Compound  Space group  Functional  Result  experiment
La5Mg3  Cmmm  PBE  density 4.85 g/cm³; energy above competing phases 55 meV/atom; cohesive energy 3.24 eV/atom; states at Fermi level 1.43 per eV per atom  -
NaVO2F2  P2_1  r²SCAN  density 3.15 g/cm³; cohesive energy 5.02 eV/atom  -
Mn3Ni6Ge4  P6/mmm  r²SCAN  density 7.83 g/cm³; energy above competing phases 184 meV/atom; cohesive energy 4.21 eV/atom; states at Fermi level 0.43 per eV per atom  -
SrCu2O4  I4_1/a  PBE  density 5.31 g/cm³; energy above competing phases -109 meV/atom; cohesive energy 4.29 eV/atom  -
NaAu2Ga2  C2/m  r²SCAN  density 9.25 g/cm³; energy above competing phases 0 meV/atom; cohesive energy 3.05 eV/atom; states at Fermi level 0.24 per eV per atom  -
Er2HgSb2  P4/nmm  r²SCAN  density 9.25 g/cm³; states at Fermi level 0.221 per eV per atom  -
magnesite (magnesium carbonate)  R-3c  r²SCAN  density 3.02 g/cm³; energy above competing phases -150 meV/atom; cohesive energy 5.78 eV/atom  density 3.009 g/cm³ (magnesite, calculated density), cohesive energy 2707.7 kJ/mol (298 K)
MnPdC  R3m  r²SCAN  density 8.36 g/cm³; energy above competing phases 618 meV/atom; cohesive energy 4.73 eV/atom; states at Fermi level 0.35 per eV per atom  -